{"compound": "CeCoGeH", "space_group": "P4/nmm", "system": "(101)-oriented surface, film 10.4 angstroms in thickness", "method": "DFT-PBEsol", "surface formation energy [J m-2]": 1.41}
{"compound": "IrCoNi2Al4", "space_group": "I4mm", "system": "(100)-oriented surface, film 10.0 angstroms in thickness", "method": "BEEF-vdW", "remark": "doubtful: it includes the strain energy of another functional's geometry", "surface formation energy [J m-2]": 1.82}
{"compound": "Sc2Se3", "space_group": "Fddd", "system": "(001) surface, 11.4 Å film", "method": "PET-MAD-S 1.6 (machine-learned potential)", "surface formation energy [J m-2]": 0.51}
{"compound": "In2Sn5", "space_group": "Immm", "system": "(100)-oriented surface, film 8.5 angstroms in thickness", "method": "DFT-HSE06", "remark": "doubtful: it includes the strain energy of another functional's geometry", "surface formation energy [J m-2]": 0.32}